Simulation summary

- Mg₂SnCdSe₄ (P4/mmm), chlorine substituting for selenium (next to 4 Cd and 2 Mg), 25% Cl doping: DFT-PBE DOS near EF (about ±0.4 eV) 0.237 states/eV per atom